DFT results

Si vacancy (V_Si) near the interface of SiO2 with the polar basal faces of 4H-SiC, in 4H-SiC, 3.2 Å from interface 1 on the Si face (0001) facing SiO2, bonded to 4 C
functional: DFT-HSE06
remark: one site in one model; this method missed its lab check
vertical level above valence band of 4H-SiC (charge -2 to -3): 3.13 eV
relaxation energy after the vertical transition (charge -2 to -3): 0.39 eV
vertical level above valence band of 4H-SiC (charge -3 to -2): 2.41 eV
relaxation energy after the vertical transition (charge -3 to -2): 0.34 eV
mass-weighted displacement ΔQ between the charge states (-2/-3): 0.8 amu^½ Å

near-interface O vacancy in Al2O3/4H-SiC(0001), interface 2, 4H-SiC (000-1) (C face)/amorphous Al2O3, d = 5.3 Å into the Al2O3, site bonded to 3 Al atoms
functional: DFT-HSE06
remark: one site in one model; a metastable level; a lower structure may be missing; this method missed its lab check; includes rebonding
vertical level above valence band of 4H-SiC (charge +1 to +2): 0.05 eV
relaxation energy after the vertical transition (charge +1 to +2): 2.62 eV
mass-weighted displacement ΔQ between the charge states (+2/+1): 10.2 amu^½ Å